Simulation summary

r2SCAN meta-GGA predicts that Ga2IrO5 (P2/m, no. 10) has a volumetric mass density of 7.66 g/cc, an energy relative to competing phases of 60 meV atom⁻¹, a cohesion energy of 4.98 eV per atom and an electronic DOS g(EF) of 0.16 per eV per atom. r²SCANh predicts that ScVO3 (Pnma) has a cell volume per atom of 10.2 A^3/atom. r²SCAN+U gives CaVHSiO4 (C2/c, no. 15) a modulus of rigidity of 66 GPa and a tensile modulus of 167 GPa. DFT (PBEsol) predicts that NiAl3Ge3 (P-3m1, no. 164) has a cell volume per atom of 18.5 A^3/atom. r²SCAN+rVV10 predicts that CrRuO5 (Imm2, no. 44) has a largest atomic magnetic moment of 1.31 μ_B, a saturation magnetization of 0.00 T and a magnitude of the spin polarisation P at the Fermi energy of 0.00 %. r²SCAN+U+rVV10 gives molybdenum tetrafluoride (R-3, no. 148) a modulus of rigidity of 19 GPa and a tensile modulus of 46 GPa. r2SCAN meta-GGA gives MnHf2TaN5 (P1, no. 1) a theoretical minimum direct band gap of 1.37 eV. r2SCAN meta-GGA gives Nb15Al3Sn2 (R32) a modulus of rigidity of 34 GPa and a tensile modulus of 95 GPa.